DFT results

Formula & Space group & System & Theory & Remark & Result \\
\hline
hexagonal Zr$_{5}$Sn$_{3}$ & P6$_{3}$/mcm & cell and coordinates from the r²SCAN meta-GGA & HSE06 + Boltzmann transport with a constant mean free path & the same calculation in r2SCAN missed its lab check & apparent carrier density 1/(e·abs(⟨R$_{H}$⟩)) at 295 K 0.984 ×10²² cm⁻³; μ$_{Hall}$/ℓ (T = 295 K, MFP ℓ in nm) 2.08 cm² V⁻¹ s⁻¹ \\
the reaction BH2Cl* → BHCl* + H* on Ru(0001) & - & - & rev-vdW-DF2 & this method missed its lab check & activation energy from the adsorbed reactant 0.19 eV; TS energy vs. gas-phase reactant -2.45 eV \\
CoSi$_{2}$ & - & open step edge parallel to [11$\bar{2}$] between (111) terraces, unreconstructed fluorite lattice, single-height step modelled by a stepped (375) surface, terraces 9.4 Å across capped by a whole Si-Co-Si triple layer, third most favourable edge in PBEsol with chemical potentials halfway between their limits, 4-coordinate Co as the most undercoordinated atom, 1 Si atom missing per repeat compared with the bulk and terraces & LDA on rescaled PBEsol geometries & the same calculation in r2SCAN+rVV10 missed its lab check & E$_{step}$ per period (μ halfway between the pure-element limits) 2343 meV; ledge energy per unit length at the centre of the chemical potential window set by the pure elements 361.9 meV/Å; formation energy per step period at the chemical potential of elemental cobalt 1882 meV; formation energy per step period at the chemical potential of elemental silicon 2805 meV \\
wurtzite-structure GaN with 33.3% of its cation sites occupied by In & - & (0001) film, 0% biaxial strain, one Ga$_{32}$In$_{16}$N$_{48}$ SQS & LDA & the same calculation in r2SCAN+rVV10 missed its lab check & high-frequency dielectric constant perpendicular to the c axis 6.55; high-frequency dielectric constant parallel to the c axis 6.76 \\
H–Si(111) (one H on each surface Si) & - & ordered monolayer of the alkene C20H40 (Si-H* + R-CH=CH2 → Si-CH2CH2R*, R = octadecyl), areal density 3.13 nm⁻², 2-molecule supercell & optB88-vdW on rev-vdW-DF2 geometries & not checked against measurements & ΔE$_{rxn}$ per molecule (vs uncoated surface + gas, negative if favourable) -3.41 eV \\
TiN(100) (clean surface) & - & reaction [C4H9S]* + RuCp2 → C5H5* + [C4H9S]Ru(C5H5) (RuCp2 = bis(cyclopentadienyl)ruthenium) at a full inhibitor layer of butanethiol (bound by BuSH → C4H9S* + ½ H2; 5.6 per nm²), less one molecule per cell,, surface cell area 1.78 nm², p = 10 Pa & transition-state theory on optB88-vdW//r²SCAN+rVV10 & not checked against measurements; from a constrained structure, not a true saddle; the reference layer relaxed to a lower form; with estimated vibrations & common logarithm of the forward reaction rate coefficient (per second, from the adsorbed state) at 250 °C -30.0 \\
orthorhombic SrPdCd$_{2}$ & Cmcm & r2SCAN-relaxed structure, a < c < b & LAK & - & resistivity–mean free path product for transport along a, constant-λ approximation 14.1 ×10⁻¹⁶ Ω m²; b-axis ρ₀λ figure of merit in the constant-mean-free-path approximation 24.8 ×10⁻¹⁶ Ω m²; product of bulk resistivity and electron mean free path for current along c, with constant mean free path 11.8 ×10⁻¹⁶ Ω m²; ρ·λ (constant-MFP model, with ρ taken as 3/Tr σ) 15.3 ×10⁻¹⁶ Ω m² \\
amorphous HfO$_{2}$ surface with an OH density of 6.7 nm⁻² & - & reaction O-H* + HfCl4 → O-HfCl3* + HCl at a full inhibitor layer of butanethiol (bound by BuSH + OH* → C4H9S* + H2O; 3.3 per nm²), less one molecule per cell,, surface cell area 1.19 nm², p = 10 Pa & transition-state theory on ωB97M-V//r²SCAN+rVV10 & not checked against measurements; one patch of a glass that a learned potential made; the separated products may be too high; with estimated vibrations & Arrhenius activation energy for desorption of the gaseous product at 250 °C 0.51 eV; base-10 logarithm of the product desorption rate constant in s⁻¹ at 250 °C 9.4 \\
unimolecular decomposition of CHFBrI(g) to CHFI(g) and Br(g) & - & - & ωB97M-V//ωB97X-D3(BJ) & not checked against measurements & BDE at 0 K 2.70 eV \\
reaction Mo((CH3)3CN)2(N(CH3)2)2* + H* → Mo((CH3)3CN)2(N(CH3)2)* + HN(CH3)2* on Mo(111) & - & - & rev-vdW-DF2 & this method missed its lab check; only an estimate, as no saddle converged; the top lies below the separated reactants or products & E$_{a}$ relative to separately adsorbed reactants -0.01 eV \\
splitting of chemisorbed SiFI into adsorbed SiF and an iodine adatom on Si-terminated NbSi$_{2}$(10$\bar{1}$2) & - & - & harmonic transition-state theory on RPBE//rev-vdW-DF2 & - & log10 k$_{fwd}$ (s⁻¹) at 200 °C 11.5; log10 k$_{fwd}$ (s⁻¹) at 300 °C 11.7; log10 k$_{fwd}$ (s⁻¹) at 400 °C 11.8; log10 k$_{b}$ (s⁻¹ per site, unit coverages) at 300 °C 3.7 \\
single Si adatom on clean GaN(10$\bar{1}$0) & - & - & transition-state theory on rev-vdW-DF2 with r²SCAN+rVV10's prefactor & the same calculation in r2SCAN+rVV10 missed its lab check on barriers; the adatom is metastable, as it's lower once it enters or rearranges the surface; the prefactor is assumed, and may be tenfold off & per-path rate constant for hopping in the lowest-barrier direction at 25 °C 430000 s⁻¹; per-path rate constant for hopping in the lowest-barrier direction at 100 °C 1e+07 s⁻¹; per-path rate constant for hopping in the lowest-barrier direction at 250 °C 3.9e+08 s⁻¹; per-path rate constant for hopping in the lowest-barrier direction at 400 °C 2.9e+09 s⁻¹ \\
W self-diffusion along the Σ3 (110) twist grain boundary in bcc W & - & - & r2SCAN & this method missed its lab check & W vacancy migration energy along [1$\bar{1}$2] 1.62 eV; W vacancy migration energy along [1$\bar{1}$$\bar{1}$] 1.36 eV; self-interstitial migration barrier along [1$\bar{1}$2] (W) 0.20 eV; self-interstitial migration barrier along [1$\bar{1}$$\bar{1}$] (W) 0.20 eV \\
the gas-phase ion-pair formation e⁻ + Si(vinyl)F3 → SiF3⁻ + C2H3⁺ + e⁻ & - & - & PBE0-D3(BJ)//ωB97X-D3(BJ) & not checked against measurements & thermodynamic threshold energy at 0 K 10.87 eV \\
amorphous Al2O3 with 7.2 OH per nm² & - & reaction Mo(CO)6 → Mo(CO)5* + CO at a full inhibitor layer of trichloro(propyl)silane (bound by Si(nPr)Cl3 + H* → SiC3H7Cl2* + HCl; 2.7 per nm²), 1.11 nm² cell & HSE06-D3(BJ)//r²SCAN+rVV10 & not checked against measurements; one patch of a glass that a learned potential made; the slab has a lower form & ΔE, separated reactants → adsorbed products 2.47 eV; overall reaction energy, separated reactants to separated products 2.65 eV \\
non-crystalline In–Ga–Zn oxide with [In]:[Ga]:[Zn] = 1:1:4 & - & O atom (neighbours Ga at 1.91 Å (which has 4 O), Zn at 1.93 Å (4 O), Zn at 1.95 Å (4 O), Zn at 2.00 Å (3 O)), non-defective cell, melt-quench realization 1, spectrum broadened by 1 eV, photon energies calibrated using the experimental ZnO peak & r²SCAN with a full core hole & not checked against measurements; a learned potential made the glass & O K-edge absorption cross section at the 1st of 3 peaks 1.25 Mb; σ$_{abs}$ at O K-edge peak 2 of 3 0.94 Mb; O K-edge absorption cross section at the 3rd of 3 peaks 0.44 Mb \\